First-principles data

Within HSE, monoclinic Cs2Rb4Au6Sb3As in Pm, monoclinic is found to have a median energy of the optical transitions of 3.497 eV.

Within EV93, B1 PbSe is found to have a median energy of the optical transitions of 2.905 eV.

Ag2Al2SSe3 in C2 was studied in mBJ, where its median energy of the optical transitions equals 6.670 eV.

monoclinic GaAl4As2Sb3 in Cm, monoclinic was studied in mTASK, where its median energy of the optical transitions equals 5.270 eV.

Within HSE, orthorhombic CsHg2TlSe4 in I222, orthorhombic is found to have a median energy of the optical transitions of 5.141 eV.

Within HSE, triclinic AgZnGaS3 in P1, triclinic is found to have a median energy of the optical transitions of 7.150 eV.

HfTeSCl2 in Cm was studied in rev-vdW-DF2, where its median energy of the optical transitions equals 3.773 eV and its energy of mixing from HfS2Cl2 and HfTe2Cl2 in the C2/m structure equals 1.786 meV/atom.

monoclinic Zn2SbPI2 in Pm, monoclinic was studied in HSE06+D3(BJ), where its median energy of the optical transitions equals 4.994 eV.

ramsdellite TiO2 in Pnma was studied in revPBE0, where its median energy of the optical transitions equals 8.512 eV.

CaH4O2Br2 in C2/m was studied in GGA-PBEsol, where its median energy of the optical transitions equals 8.723 eV.

A neutral aluminum antisite on the gallium site in orthorhombic InGa2Al5N8 in C222, orthorhombic (periodic cell with 32 atoms) was studied in r²SCAN, where its median energy of the optical transitions equals 8.485 eV.

orthorhombic Mg2Pb3Se3Te2 in Imm2, orthorhombic was studied in GGA-PBEsol, where its median energy of the optical transitions equals 2.593 eV.